First-principles data

Formula; Space group; System; Method; Remark; Result
4H-SiC; P63mc; Sc on Si's site next to Si on C's site, 4H polytype, charge +3, on the Si site with 4 C at 1.88 to 1.89 Å and the C site with 4 Si at 1.89 Å, atom: Sc with 6 Si at 2.30 to 2.82 Å and 4 C at 2.36 to 2.69 Å, part of the defect; HSE06 ΔSCF on r2SCAN geometries; such values missed their lab check, which had only other elements; Sc 2p core-level binding energy shift relative to substitutional Sc on the Si site in charge state -1 1.66 eV
amorphous Ga-Zn-O with Ga:Zn = 1:5; -; "O atom (neighbours Ga at 1.88 Å (which has 4 O), Zn at 1.94 Å (4 O), Zn at 2.05 Å (4 O), Zn at 2.27 Å (4 O); 2.79 Å from the defect) at an O vacancy (charge +2; the missing O was bonded to 4 Zn; nearest metals Zn at 2.1 Å, Zn at 2.6 Å, Zn at 2.7 Å, Zn at 2.8 Å and Zn at 3.4 Å), spectral broadening 1 eV, measured ZnO peak used as the energy calibration standard"; r2SCAN with half a core hole; "such values missed their lab check; a learned potential made the glass"; "O K-edge XANES onset energy at σ = 0.25 Mb 531.64 eV; intensity-weighted mean energy of the O K-edge absorption (528–548 eV) 538.98 eV; O K-edge XAS peak position (1st of 4 peaks) 536.1 eV; O K-edge absorption peak energy (2nd of 4 peaks) 537.9 eV; energy position of peak 3 of 4 in the O K-edge absorption spectrum 541.2 eV; 4th peak energy in O K-XANES (of 4 peaks) 547.1 eV"
a 5-atom Zn cluster on bare InP(110); -; lowest form found, unreacted with the surface; rev-vdW-DF2; "the same calculation in r2SCAN+rVV10 missed its lab check; the intact adatom is only metastable; the flat form isn't level"; "energy per atom to break the cluster up completely into isolated adatoms on the surface -0.02 eV; energy to remove one atom from the cluster as an isolated adatom -0.05 eV"
O interstitial near the interfaces of a HfO₂/SiO₂/Si(110) gate stack; -; 1.1 Å into the amorphous HfO2 from interface 3, the second interface of SiO2 with HfO2, bonded to 3 Hf + 1 O at charge 0, bonded to 2 Hf at charge -2; hybrid DFT (HSE06); "one site in one model; shallow levels aren't counted; its depth differs with its charge"; q for all E_F within the Si band gap -2 e
tantalum nitride (TaN); P6̄2m; palladium diffusing interstitially; DFT (r2SCAN); -; "Bader charge on Pd at the saddle point -0.43 e; local magnetic moment on Pd in the transition state 0 Bohr magnetons; relaxation volume at the saddle point 20.6 Å³; shortest Pd-N interatomic distance at the saddle point 1.96 Å; shortest Pd-Ta interatomic distance at the saddle point 2.18 Å"
fluorinated (1̄11) facet of m-HfO₂ (θ_F = 18.3 nm⁻²); -; "surface Hf atom (bonded to 4 F and 4 O; 2.2 Å below the adsorbate-free surface's top heavy atom) beside intact adsorbed EtCOOH, coverage = 0.76/nm2"; HSE06 ΔSCF on r2SCAN+rVV10 geometries; "its lab check passed, but had no case like this; the surface is metastable, as it has a lower form; a bond of the surface opens; less sure for a transition metal in a compound"; Hf 4f7/2 relative binding energy (substrate line set to zero) 0.96 eV
GaAs (110) surface, bare before adsorption, with 2.2 × 10¹⁴ O atoms/cm² adsorbed; -; simulation cell with a 1.35 nm² cross-section parallel to the surface; r2SCAN+rVV10; "a rebuilt layer, which a real surface needn't reach; from a provisional projection"; "initial-state average ICOHP of the back bonds to As left unbroken, for surface Ga that gains 2 added O neighbours -5.40 eV; mean ICOHP per intact Ga–As back bond in the modified surface, surface Ga carrying 2 added O -4.79 eV"
Hdmap adsorbed on Al-terminated NiAl(100); -; Hdmap: 1-dimethylamino-2-propanol; optB88-vdW//rev-vdW-DF2; the same calculation in rev-vdW-DF2 missed its lab check; "E_ads (negative if bound) -1.70 eV; formation energy ΔE_f with respect to gaseous CH₄, H₂O, NH₃ and H₂ 2.78 eV"